First-principles data

- C16H22N4NiO10S2 (P-1, No. 2): r2SCAN+rVV10 splitting between the top valence band and the next same-spin band 0.25 eV, energy spacing ΔE between the α- and β-spin valence-band tops 0.11 eV
- CrNbO4 (chromium orthoniobate) (Pbcn, No. 60): r2SCAN+U splitting between the top valence band and the next same-spin band 0.00 eV
- Li2CaNpTe4 (P2/m, No. 10): r2SCAN+rVV10 splitting between the top valence band and the next same-spin band 0.01 eV
- K4YNp3O12 (Im-3m): r2SCAN splitting between the top valence band and the next same-spin band 0.47 eV
- Pb2CuNpO6 (C2/m, No. 12): r2SCAN splitting between the top valence band and the next same-spin band 0.16 eV
- CoSF (P2/m): r2SCAN splitting between the top valence band and the next same-spin band 0.14 eV
- Mg5NiO6 (C2/m, No. 12): r2SCAN+U splitting between the top valence band and the next same-spin band 0.00 eV
- KSr2OsO5 (Immm): r2SCAN splitting between the top valence band and the next same-spin band 0.01 eV
- In3PaBr7 (Cm, No. 8): r2SCAN+rVV10 splitting between the top valence band and the next same-spin band 0.84 eV, energy spacing ΔE between the α- and β-spin valence-band tops 0.85 eV
- KLiTcCl6 (P-31c, No. 163): r2SCAN+rVV10 splitting between the top valence band and the next same-spin band 0.00 eV
- C2H8MnN10 (P21, No. 4): r2SCAN+rVV10 splitting between the top valence band and the next same-spin band 0.00 eV
- Li2Tl2PuSe4 (C2/m, No. 12): r2SCAN+rVV10 splitting between the top valence band and the next same-spin band 0.36 eV
- Li3NiAl2O6 (P-1, No. 2): r2SCAN+U splitting between the top valence band and the next same-spin band 0.94 eV
- Na2LiRhO4 (P2/m, No. 10): r2SCAN splitting between the top valence band and the next same-spin band 0.00 eV
- TlCuPu2S4 (Cmcm, No. 63): r2SCAN splitting between the top valence band and the next same-spin band 0.00 eV
- CrNb2O6 (C2/c, No. 15): r2SCAN+U splitting between the top valence band and the next same-spin band 0.00 eV
- V3O2F6 (P-1, No. 2): r2SCAN+U splitting between the top valence band and the next same-spin band 0.01 eV
- Ca3FeScSi3O12 (Ia-3, No. 206): r2SCAN+U splitting between the top valence band and the next same-spin band 0.00 eV
- Rb4Fe3F12 (C2/m): r2SCAN+U splitting between the top valence band and the next same-spin band 2.29 eV, energy spacing ΔE between the α- and β-spin valence-band tops 2.06 eV
- Ho2Cu2O5 (Pna21, No. 33): r2SCAN splitting between the top valence band and the next same-spin band 0.00 eV
- AgSc2PuO8 (C2/m): r2SCAN splitting between the top valence band and the next same-spin band 0.06 eV
- monoclinic bismuth chromite: r2SCAN+U splitting between the top valence band and the next same-spin band 0.00 eV
- Cs3Fe2Br9 (P63/mmc, No. 194): r2SCAN+U+rVV10 splitting between the top valence band and the next same-spin band 0.00 eV
- TmCrTeO6 (P-31c): r2SCAN+U splitting between the top valence band and the next same-spin band 0.00 eV